Formula, Case, Functional, ¹⁷O HFC principal value Aii (lowest in magnitude) [MHz], ¹⁷O A-tensor eigenvalue of intermediate magnitude [MHz], ¹⁷O principal hyperfine coupling constant (largest in magnitude) [MHz], Core-polarization contribution to the ¹⁷O isotropic hyperfine coupling constant [MHz]
monoclinic hafnia, "N-Ca pair (NO–CaHf), charge +2, spin 1/2, on the O site with 3 Hf at a mean 2.08 Å, about C1 symmetry, nucleus: O with 3 Hf at 2.05 to 2.12 Å, 2.59 Å from the atom with the most spin", HSE06 hybrid DFT, -0.72, -0.86, -12.0, 2.87